1. Cr4Mo5 (I4/mmm): HSE06 D(E) averaged from about 0.4 eV below to about 0.4 eV above EF 0.467 states/eV per atom
2. C33O2Si35 (P1), intermediate pair: HSE06 (remark: doubtful: it includes the strain energy of another functional's geometry) defect–defect interaction energy (negative if attractive) -0.004 eV
3. CuPt5 (P4/mmm), (110) surface, 7.8 Å slab: HSE06 (remark: doubtful: it includes the strain energy of another functional's geometry) γ_surf 1.92 J/m^2
4. Cl2FrK (R-3m), neutral interstitial potassium, 28 atoms per supercell, pure elements as reference: HSE06 (remark: doubtful: it includes the strain energy of another functional's geometry) energy of formation 2.16 eV
5. Fe2Ga2S5 (P63/mmc), nanosheet, 2 layers thick: HLE17 (remark: not the ground state; doubtful: the cells may differ in a second way, such as a distortion that only some of them made, so their differences needn't come from the stated change) D(E) averaged from about 0.2 eV below to about 0.2 eV above EF 0.551 states/eV per atom
6. Hf2ZrInC (P4/mmm), neutral Hf vacancy, 30-atom cell, from the pure elements: PBEsol energy of formation 2.16 eV
7. GeScZn2 (P4/mmm): HSE06 D(E) averaged from about 0.4 eV below to about 0.4 eV above EF 0.253 states/eV per atom
8. CuSc3Si2Zn3 (P-62m), (10-10) surface, 22.1 Å slab: r2SCAN average nearest-neighbour interatomic distance 2.575 Å, distance between the top and bottom atomic planes of the slab 21.18 Å, separation of the closest pair of atoms 2.491 Å
9. La2Cu3AuAs4 (C222), P substituting for As (site 3 of 3), 1 in 12: r2SCAN D(E) averaged from about 0.4 eV below to about 0.4 eV above EF 0.203 states/eV per atom
10. MgSSe3Zn3 (Cm), (010) surface, 4.0 Å slab: r2SCAN+D4 γ_surf 0.47 J/m^2
11. InP (P42/mnm), (100) surface, 10.8 Å slab: OFR2 (remark: doubtful: it includes the strain energy of another functional's geometry) γ_surf 0.46 J/m^2; vs expt.: InP (F-43m): surface energy 0.86 J/m² (single crystal, (110) face, indentation bend fracture)
12. Ni2TaV5 (P-4m2): RPA@r2SCAN mixing enthalpy with respect to Pm-3n Ta3Ni and Pm-3n V3Ni -1.814 meV per atom
13. F2NiPd (R-3m), (11-20) surface, 4.3 Å slab: BLYP D(E) averaged from about 0.2 eV below to about 0.2 eV above EF 0.841 states/eV per atom, spin polarisation in the vicinity of the Fermi level -85.39 %, maximum local spin moment 1.507 Bohr magnetons
14. 1T-NbS2, carbon-on-sulfur substitution, dopant: C, 12.5%: r2SCAN+rVV10 D(E) averaged from about 0.4 eV below to about 0.4 eV above EF 0.347 states/eV per atom
15. Cd2CuGaTe4 (I-42m), neutral gallium antisite on the copper site, supercell size: 32 atoms: HSE06 calculated width of the largest electronic gap close to EF 0.776 eV, calculated HOMO-LUMO energy gap ΔEHL 0.000 eV
16. Cd4SSe3 (Pmm2), As substituting for S, 1 in 4: SevenNet-l3i5 (machine-learned potential) ΔE_sub 1.59 eV